Task: estimate the HISS result for Fe on Ga's site in β-Ga2O3 (space group C2/m) (on the Ga site with 6 O neighbours at a mean 2.00 Å, net spin 5 μB at charge 0 and 4 μB at charge -1) (remark: this level is far from its measurements; such barriers missed their lab check, and real ones can be far lower).
Answer: classical capture barrier from the configuration-coordinate curves (electron capture at charge 0) 0.02 eV and Marcus capture barrier (electron capture at charge 0) 0.02 eV